r²SCAN+rVV10 gives a Zn atom (in C2H5Zn; bonded to C, and to 3 Si and 2 Co of the surface) of reacted ZnEt2 (split into C2H5Zn (on Co and Si) and C2H5 (on Si)) on bare CoSi2(111), ending in a Si-Co-Si trilayer (coverage 0.91 per nm²) (remark: other products may be lower) a bond distance R(Zn–C) of 1.98 Å, a minimum Zn–Si bond distance to the substrate of 2.53 Å, a largest Zn(adsorbate)–Si(surface) bond distance of 2.60 Å, a minimum Zn–Co bond distance to the substrate of 2.78 Å, a largest Zn(adsorbate)–Co(surface) bond distance of 2.87 Å and a z coordinate relative to the highest non-hydrogen atom of the slab without adsorbate of 1.3 Å.